Calculated properties

[DFT-r2SCAN] Pt2CoFe (I4/mmm): colour CIELAB (L*) = 83, colour CIELAB (a*) = -2, colour CIELAB (b*) = -1, colour CIELAB (C*) = 2
[r2SCAN+U] Mn4CuO8 (C2/m): site moments (Cu) = -0.65 μB
[DFT-r2SCAN] ZnSr2Te2F2 (P-4m2): bulk modulus = 50 GPa
[r2SCAN+rVV10] BiAgTl2Br6 (P21/c): energy above hull = 12 meV/atom, cohesive energy = 2.75 eV/atom, density = 6.30 g/cm³, formation energy with spin-orbit coupling = -0.743 eV/atom
[r2SCAN+rVV10 shifted to the HSE06 gap] BaAs2S4 (P21/c): calculated onset above band gap = 0.34 eV, onset of direct absorption at 10 per μm = 2.96 eV, direct absorption at 589 nm = 0.00 per μm, efficiency of an ideal solar cell 0.5 μm thick by direct absorption = 11.4 %
[DFT-r2SCAN] ZnPt4Fe3 (Pmmm): states at the Fermi level = 0.46 per eV per atom
[DFT-r2SCAN] VNaK2S4 (Pmn21): r2SCAN gap without the coupling = 1.68 eV
[r2SCAN+rVV10] InTeS2 (R-3m): nearest neighbours (In–S) = 2.61 Å, nearest neighbours (Te–S) = 2.62 Å
[r2SCAN + spin-orbit coupling] C7NBrF4 (Pna21): r2SCAN gap with the coupling = 3.44 eV
[DFT-r2SCAN] Be5Rh6Ta (Immm): permittivity at 633 nm (ε1) = 3.6, permittivity at 633 nm (ε2) = 20
[DFT-r2SCAN] Ca2La2N3 (C2/m): mean Bader basin volume (Ca) = 14.9 Å³, mean Bader basin volume (La) = 27.0 Å³, mean Bader basin volume (N) = 19.1 Å³
[r2SCAN+rVV10 shifted to the HSE06 gap] BaAl2Se4 (I4/m): refractive index at long wavelengths = 2.28, electronic permittivity = 5.21, refractive index at 589 nm = 2.38, birefringence at long wavelengths = 0.054, birefringence at 589 nm = 0.065, Abbe number = 17
[DFT-HSE06] LuNiF6 (C2/m): calculated band gap = 2.78 eV
[DFT-r2SCAN] AgIrY4 (F-43m): formation energy = -0.50 eV/atom
[r2SCAN+U] PuIn2CsBr6 (P1): field gradient Vzz (Cs) = -5.90 ×10²¹ V/m², field gradient's asymmetry (Cs) = 0.49, quadrupole coupling size (Cs) = 0.489 MHz, highest NQR line (Cs) = 0.102 MHz
[DFT-r2SCAN] Mn6ZrGe6 (Immm): magnetisation = 0.86 T, spin polarisation at Fermi level = -7 %
[r2SCAN shifted to the HSE06 gap] Zr4Sr4O11 (Pm): calculated onset above band gap = 0.11 eV, onset of direct absorption at 10 per μm = 1.99 eV, direct absorption at 589 nm = 11 per μm, efficiency of an ideal solar cell 0.5 μm thick by direct absorption = 21.9 %
[r2SCAN shifted to the HSE06 gap] Ca2Tc3O8 (C2/m): onset of direct absorption at 1 per μm = 3.16 eV, calculated onset above band gap = 0.05 eV, onset of direct absorption at 10 per μm = 3.21 eV, direct absorption at 589 nm = 0.00 per μm, efficiency of an ideal solar cell 0.5 μm thick by direct absorption = 3.0 %
[DFT-r2SCAN] Sn3Mg6Ba2 (P-62m): calculated band gap = 0.00 eV
[r2SCAN+U] MnZnLa2O6 (C2/m): electron density of states mass = 1.1 m_e, effective density of conduction states at 300 K = 3e+19 per cm³, distance to the next conduction band of its spin = 0.64 eV, hole mass = 1.4 m_e, hole density of states mass = 4.2 m_e, effective density of valence states at 300 K = 2.1e+20 per cm³
[r2SCAN+rVV10] C8H3BrS3 (P21/c): electron mass (at 10° from a) = 1.9 m_e, electron mass (at 10° from the normal to the ab plane) = 5.5 m_e, electron mass (along b) = 5.9 m_e
[DFT-r2SCAN] Au5NbZr6 (Cmmm): permittivity at 633 nm (ε1) = -5.8, permittivity at 633 nm (ε2) = 16
[DFT-r2SCAN] InPd5Si (P4/mmm): mean interband ε2 from 800 to 2500 nm = 28
[r2SCAN+U] TiMnO4 (P2/c): formation energy = -2.54 eV/atom